amorphous indium gallium oxide with an atomic In:Ga ratio of 3:1, In atom (bonded to 6 O; 3.51 Å from the defect) at an O vacancy holding two H (charge 0; as two H on metals; the missing O was bonded to 2 In and 2 Ga; nearest metals Ga at 1.8 Å, In at 2.3 Å, Ga at 2.5 Å, In at 2.6 Å and Ga at 3.5 Å) / LAK on r2SCAN geometries (remark: such values missed their lab check, which had only other elements; a learned potential made the glass) / quadrupole coupling C_Q of ¹¹⁵In -82 MHz
amorphous In-Zn oxide (In:Zn = 5:1), In atom (bonded to 5 O; 3.12 Å from the defect) at interstitial H (charge -1; as H on metal; nearest metals In at 1.8 Å, In at 2.3 Å, In at 2.5 Å, In at 3.1 Å and In at 3.1 Å) / LAK on r2SCAN geometries (remark: such values missed their lab check, which had only other elements; a learned potential made the glass; usually not the lowest form at this charge; includes a lasting rearrangement of the glass) / quadrupole coupling C_Q of ¹¹⁵In 162 MHz
amorphous In-Ga oxide (In:Ga = 2:1), In atom (bonded to 5 O; to 6 O without the defect; 2.40 Å from the defect) at an O vacancy (charge 0; the missing O was bonded to 2 In and 1 Ga; nearest metals Ga at 1.7 Å, In at 1.9 Å, In at 2.4 Å, In at 3.0 Å and Ga at 3.1 Å) / LAK on r2SCAN geometries (remark: such values missed their lab check, which had only other elements; a learned potential made the glass) / quadrupole coupling C_Q of ¹¹⁵In -183 MHz